Simulation summary

Hole transport in rhombohedral Sb2TeS2 (No. 166) was studied in r2SCAN+SOC (remark: The undoped crystal's own electrons and holes change the coefficient by 10 μV/K or more up to 10¹⁸ per cm³ at 600 K and up to 10¹⁹ at 900 K, and the second set's often at heavier doping and lower temperature too. Those values, of which some even have their sign reversed, hang on the gap, and on giving electrons and holes the same relaxation time. r2SCAN usually makes a gap too narrow. HSE06 gives these bands a gap of 1.08 eV), where its Seebeck coefficient at 900 K (doping 1e+18 per cm³) equals -1 μV/K, its Seebeck coefficient at 900 K (doping 1e+19 per cm³) equals 498 μV/K, its Seebeck coefficient at 900 K (doping 1e+20 per cm³) equals 377 μV/K and its Seebeck coefficient at 900 K (doping 1e+21 per cm³) equals 192 μV/K.
Hole transport in trigonal Sb2Te3 (No. 164) was studied in HSE06+SOC, where its Seebeck coefficient at 900 K (doping 1e+18 per cm³) equals 9 μV/K, its Seebeck coefficient at 900 K (doping 1e+19 per cm³) equals 154 μV/K, its Seebeck coefficient at 900 K (doping 1e+20 per cm³) equals 229 μV/K and its Seebeck coefficient at 900 K (doping 1e+21 per cm³) equals 112 μV/K.
Within r2SCAN+SOC, hole transport in tetragonal Ag2AlBO4 (No. 82) (remark: The undoped crystal's own electrons and holes change the coefficient by 10 μV/K or more up to 10¹⁸ per cm³ at 900 K, and the second set's often at heavier doping and lower temperature too. Those values hang on the gap, and on giving electrons and holes the same relaxation time. r2SCAN usually makes a gap too narrow. HSE06 gives these bands a gap of 2.44 eV; The holes are so heavy that they may hop rather than move in bands, which the calculation assumes) is found to have a Seebeck coefficient at 900 K (doping 1e+18 per cm³) of 433 μV/K, a Seebeck coefficient at 900 K (doping 1e+19 per cm³) of 683 μV/K, a Seebeck coefficient at 900 K (doping 1e+20 per cm³) of 491 μV/K and a Seebeck coefficient at 900 K (doping 1e+21 per cm³) of 292 μV/K.
Hole transport in orthorhombic Au2SnS3 (No. 36) was studied in HSE06+SOC, where its Seebeck coefficient at 900 K (doping 1e+18 per cm³) equals 624 μV/K, its Seebeck coefficient at 900 K (doping 1e+19 per cm³) equals 427 μV/K, its Seebeck coefficient at 900 K (doping 1e+20 per cm³) equals 236 μV/K and its Seebeck coefficient at 900 K (doping 1e+21 per cm³) equals 92 μV/K.
Within HSE06+SOC, n-type conduction in orthorhombic Na2Mg2RuH8 (No. 55) is found to have a Seebeck coefficient at 900 K (doping 1e+18 per cm³) of -701 μV/K, a Seebeck coefficient at 900 K (doping 1e+19 per cm³) of -503 μV/K, a Seebeck coefficient at 900 K (doping 1e+20 per cm³) of -306 μV/K and a Seebeck coefficient at 900 K (doping 1e+21 per cm³) of -123 μV/K.
N-type conduction in cubic LiCa4B3N6 (No. 229) was studied in r2SCAN+SOC, where its Seebeck coefficient at 900 K (doping 1e+18 per cm³) equals -528 μV/K, its Seebeck coefficient at 900 K (doping 1e+19 per cm³) equals -332 μV/K and its Seebeck coefficient at 900 K (doping 1e+20 per cm³) equals -152 μV/K.
Within r2SCAN+SOC, hole transport in orthorhombic FeSi2 (No. 64) (remark: The undoped crystal's own electrons and holes change the coefficient by 10 μV/K or more up to 10¹⁹ per cm³ at 900 K, and the second set's often at heavier doping and lower temperature too. Those values hang on the gap, and on giving electrons and holes the same relaxation time. HSE06 gives these bands a gap of 1.60 eV) is found to have a Seebeck coefficient at 900 K (doping 1e+18 per cm³) of 363 μV/K, a Seebeck coefficient at 900 K (doping 1e+19 per cm³) of 508 μV/K, a Seebeck coefficient at 900 K (doping 1e+20 per cm³) of 340 μV/K and a Seebeck coefficient at 900 K (doping 1e+21 per cm³) of 170 μV/K.
Hole transport in trigonal Li3PrSb2 (No. 164) was studied in HSE06 hybrid DFT, where its Seebeck coefficient at 900 K (doping 1e+18 per cm³) equals -7 μV/K, its Seebeck coefficient at 900 K (doping 1e+19 per cm³) equals 22 μV/K and its Seebeck coefficient at 900 K (doping 1e+20 per cm³) equals 133 μV/K.
Hole transport in orthorhombic TlBr (No. 63) was studied in r2SCAN+SOC, where its Seebeck coefficient at 900 K (doping 1e+18 per cm³) equals 651 μV/K, its Seebeck coefficient at 900 K (doping 1e+19 per cm³) equals 454 μV/K, its Seebeck coefficient at 900 K (doping 1e+20 per cm³) equals 267 μV/K and its Seebeck coefficient at 900 K (doping 1e+21 per cm³) equals 132 μV/K.
Hole transport in tetragonal Nb2FePtSn2 (No. 122) was studied in r2SCAN+SOC (remark: The undoped crystal's own electrons and holes change the coefficient by 10 μV/K or more up to 10¹⁸ per cm³ at 600 K and up to 10¹⁹ at 900 K, and the second set's often at heavier doping and lower temperature too. Those values, of which some even have their sign reversed, hang on the gap, and on giving electrons and holes the same relaxation time. HSE06 gives these bands a gap of 1.08 eV), where its Seebeck coefficient at 900 K (doping 1e+18 per cm³) equals -200 μV/K, its Seebeck coefficient at 900 K (doping 1e+19 per cm³) equals 190 μV/K, its Seebeck coefficient at 900 K (doping 1e+20 per cm³) equals 401 μV/K and its Seebeck coefficient at 900 K (doping 1e+21 per cm³) equals 219 μV/K.
Holes in Mg2C (Fm-3m) was studied in r2SCAN+SOC (remark: The undoped crystal's own electrons and holes change the coefficient by 10 μV/K or more up to 10¹⁸ per cm³ at 900 K, and the second set's often at heavier doping and lower temperature too. Those values hang on the gap, and on giving electrons and holes the same relaxation time. r2SCAN usually makes a gap too narrow. HSE06 gives these bands a gap of 1.39 eV), where its Seebeck coefficient at 900 K (doping 1e+18 per cm³) equals 572 μV/K, its Seebeck coefficient at 900 K (doping 1e+19 per cm³) equals 616 μV/K, its Seebeck coefficient at 900 K (doping 1e+20 per cm³) equals 421 μV/K and its Seebeck coefficient at 900 K (doping 1e+21 per cm³) equals 228 μV/K.
Within HSE06+SOC, n-type conduction in trigonal BaNbVO6 (No. 143) (remark: The electrons are so heavy that they may hop rather than move in bands, which the calculation assumes) is found to have a Seebeck coefficient at 900 K (doping 1e+18 per cm³) of -886 μV/K, a Seebeck coefficient at 900 K (doping 1e+19 per cm³) of -688 μV/K, a Seebeck coefficient at 900 K (doping 1e+20 per cm³) of -489 μV/K and a Seebeck coefficient at 900 K (doping 1e+21 per cm³) of -291 μV/K.
Within r2SCAN+SOC, n-type conduction in orthorhombic Dy2B4C (No. 71) (remark: The undoped crystal's own electrons and holes change the coefficient by 10 μV/K or more up to 10²¹ per cm³ at 300 K, up to 10²¹ at 600 K and up to 10²¹ at 900 K, and the second set's often at heavier doping and lower temperature too. Those values hang on the overlap, and on giving electrons and holes the same relaxation time. r2SCAN can close a real gap) is found to have a Seebeck coefficient at 900 K (doping 1e+18 per cm³) of -9 μV/K, a Seebeck coefficient at 900 K (doping 1e+19 per cm³) of -9 μV/K, a Seebeck coefficient at 900 K (doping 1e+20 per cm³) of -9 μV/K and a Seebeck coefficient at 900 K (doping 1e+21 per cm³) of -6 μV/K.
Within r2SCAN+SOC, n-type conduction in tetragonal Ba2OTe (No. 129) is found to have a Seebeck coefficient at 900 K (doping 1e+18 per cm³) of -532 μV/K, a Seebeck coefficient at 900 K (doping 1e+19 per cm³) of -335 μV/K and a Seebeck coefficient at 900 K (doping 1e+20 per cm³) of -153 μV/K.
Within HSE06+SOC, hole transport in tetragonal Na4OBr2 (No. 139) (remark: The holes are so heavy that they may hop rather than move in bands, which the calculation assumes) is found to have a Seebeck coefficient at 900 K (doping 1e+18 per cm³) of 867 μV/K, a Seebeck coefficient at 900 K (doping 1e+19 per cm³) of 668 μV/K, a Seebeck coefficient at 900 K (doping 1e+20 per cm³) of 470 μV/K and a Seebeck coefficient at 900 K (doping 1e+21 per cm³) of 271 μV/K.
N-type conduction in rhombohedral Pd3Pb2S2 (No. 166) was studied in r2SCAN+SOC (remark: The undoped crystal's own electrons and holes change the coefficient by 10 μV/K or more up to 10²⁰ per cm³ at 300 K, up to 10²¹ at 600 K and up to 10²¹ at 900 K, and the second set's often at heavier doping and lower temperature too. Those values hang on the overlap, and on giving electrons and holes the same relaxation time. r2SCAN can close a real gap), where its Seebeck coefficient at 900 K (doping 1e+18 per cm³) equals -38 μV/K, its Seebeck coefficient at 900 K (doping 1e+19 per cm³) equals -38 μV/K, its Seebeck coefficient at 900 K (doping 1e+20 per cm³) equals -41 μV/K and its Seebeck coefficient at 900 K (doping 1e+21 per cm³) equals -57 μV/K.
Within HSE06+SOC, n-type conduction in monoclinic MgSc2HfN4 (No. 10) is found to have a Seebeck coefficient at 900 K (doping 1e+18 per cm³) of -394 μV/K, a Seebeck coefficient at 900 K (doping 1e+19 per cm³) of -338 μV/K and a Seebeck coefficient at 900 K (doping 1e+20 per cm³) of -162 μV/K.
Within HSE06+SOC, electrons in Sc2VO4(AsO4) (I-4m2) is found to have a Seebeck coefficient at 900 K (doping 1e+18 per cm³) of -719 μV/K, a Seebeck coefficient at 900 K (doping 1e+19 per cm³) of -521 μV/K, a Seebeck coefficient at 900 K (doping 1e+20 per cm³) of -325 μV/K and a Seebeck coefficient at 900 K (doping 1e+21 per cm³) of -148 μV/K.
Within HSE06+SOC, electrons in MgAs4 (P41212) is found to have a Seebeck coefficient at 900 K (doping 1e+18 per cm³) of -705 μV/K, a Seebeck coefficient at 900 K (doping 1e+19 per cm³) of -509 μV/K, a Seebeck coefficient at 900 K (doping 1e+20 per cm³) of -312 μV/K and a Seebeck coefficient at 900 K (doping 1e+21 per cm³) of -137 μV/K.
N-type conduction in tetragonal RbCaAs (No. 129) was studied in r2SCAN+SOC, where its Seebeck coefficient at 900 K (doping 1e+18 per cm³) equals -475 μV/K, its Seebeck coefficient at 900 K (doping 1e+19 per cm³) equals -282 μV/K and its Seebeck coefficient at 900 K (doping 1e+20 per cm³) equals -127 μV/K.
N-type conduction in LSO (Lu2SiO5) was studied in r2SCAN+SOC, where its Seebeck coefficient at 900 K (doping 1e+18 per cm³) equals -541 μV/K, its Seebeck coefficient at 900 K (doping 1e+19 per cm³) equals -345 μV/K and its Seebeck coefficient at 900 K (doping 1e+20 per cm³) equals -162 μV/K.
Within HSE06+SOC, n-type conduction in monoclinic SrPO3F (No. 14) is found to have a Seebeck coefficient at 900 K (doping 1e+18 per cm³) of -542 μV/K, a Seebeck coefficient at 900 K (doping 1e+19 per cm³) of -346 μV/K and a Seebeck coefficient at 900 K (doping 1e+20 per cm³) of -162 μV/K.
Within HSE06+SOC, holes in KBN2H6 (P21) (remark: The holes are so heavy that they may hop rather than move in bands, which the calculation assumes) is found to have a Seebeck coefficient at 900 K (doping 1e+18 per cm³) of 861 μV/K, a Seebeck coefficient at 900 K (doping 1e+19 per cm³) of 662 μV/K, a Seebeck coefficient at 900 K (doping 1e+20 per cm³) of 464 μV/K and a Seebeck coefficient at 900 K (doping 1e+21 per cm³) of 265 μV/K.
Within r2SCAN+SOC, hole transport in tetragonal AgCuIn2Te4 (No. 82) (remark: The undoped crystal's own electrons and holes change the coefficient by 10 μV/K or more up to 10¹⁸ per cm³ at 600 K and up to 10¹⁹ at 900 K, and the second set's often at heavier doping and lower temperature too. Those values, of which some even have their sign reversed, hang on the gap, and on giving electrons and holes the same relaxation time. r2SCAN usually makes a gap too narrow. HSE06 gives these bands a gap of 0.75 eV) is found to have a Seebeck coefficient at 900 K (doping 1e+18 per cm³) of -91 μV/K, a Seebeck coefficient at 900 K (doping 1e+19 per cm³) of 252 μV/K, a Seebeck coefficient at 900 K (doping 1e+20 per cm³) of 228 μV/K and a Seebeck coefficient at 900 K (doping 1e+21 per cm³) of 96 μV/K.